{"formula": "trigonal NbGeC2", "sg": "No. 156", "case": "(0001) biaxial strain, ε_∥ = +2%, ε_⊥ = 0", "xc": "rev-vdW-DF2", "DOS within ~0.4 eV of E_F [states/eV per atom]": 0.333}
{"formula": "tetragonal Y12TlSn3", "sg": "No. 123", "xc": "DFT-PBEsol", "DOS within ~0.4 eV of E_F [states/eV per atom]": 1.228}
{"formula": "hexagonal ScAuAl", "sg": "No. 190", "case": "biaxial ε_∥ = +0.8%, (10-10) plane", "xc": "DFT-r2SCAN", "DOS within ~0.4 eV of E_F [states/eV per atom]": 0.437, "mean in-plane stress σ_∥ (positive = tensile) [GPa]": 1.474}
{"formula": "monoclinic PbSn4ZnSe6", "sg": "No. 10", "xc": "optB88-vdW", "DOS within ~0.4 eV of E_F [states/eV per atom]": 0.081}
{"formula": "tetragonal CaAg2Se4", "sg": "No. 88", "case": "at 1 GPa", "xc": "DFT (LDA)", "DOS within ~0.4 eV of E_F [states/eV per atom]": 0.338}
{"formula": "cubic PuCd3", "sg": "No. 221", "xc": "TM", "remark": "not the ground state", "DOS within ~0.4 eV of E_F [states/eV per atom]": 2.003, "largest on-site spin moment [μB]": 5.428}
{"formula": "hexagonal La12PdAuIn4", "sg": "No. 189", "xc": "BLYP", "DOS within ~0.4 eV of E_F [states/eV per atom]": 1.297}
{"formula": "SiSb2Te4", "sg": "R3m", "case": "R3m order with 10% unlike pairs", "xc": "DFT (LDA)", "DOS within ~0.4 eV of E_F [states/eV per atom]": 0.364}
{"formula": "Cu9In2Ge", "sg": "P4/mmm", "case": "+2% biaxial strain in the (110) plane", "xc": "DFT (LDA)", "DOS within ~0.4 eV of E_F [states/eV per atom]": 0.299, "strain energy [meV per atom]": 7.570, "mean in-plane stress σ_∥ (positive = tensile) [GPa]": 4.591}
{"formula": "tetragonal LiNbIrAl", "sg": "No. 129", "xc": "DFT (LDA)", "DOS within ~0.4 eV of E_F [states/eV per atom]": 0.569}
{"formula": "monoclinic Fe3Ru2Pt4Ni3", "sg": "No. 10", "xc": "DFT-r2SCAN", "remark": "not the ground state", "DOS within ~0.4 eV of E_F [states/eV per atom]": 0.757, "spin polarization around the Fermi energy [%]": -3.36, "largest on-site spin moment [μB]": 3.282}
{"formula": "monoclinic Pd3Pt3Si8", "sg": "No. 10", "case": "in the Pd3Pt3Ge8 lattice", "xc": "MS-PBEl", "remark": "doubtful: the cells may differ in a second way, such as a distortion that only some of them made, so their differences needn't come from the stated change", "DOS within ~0.4 eV of E_F [states/eV per atom]": 0.340}